Q: What does HSE06 hybrid DFT give for an As dangling bond (back-bonded to two Ga) near the Al$_{2}$O$_{3}$/As-terminated GaAs(001) interface (0.7 Å into the GaAs from interface 1, the upper As-terminated (001) face of GaAs against Al2O3, total charge 0, reaction: among the atoms of As-H + H2O, a step that breaks As-H and O-H and forms As-As, Al-O and H-H) (remark: one path at one site in one model; not checked against measurements)?
A: The energy change of the reaction (products minus reactants) is -0.59 eV.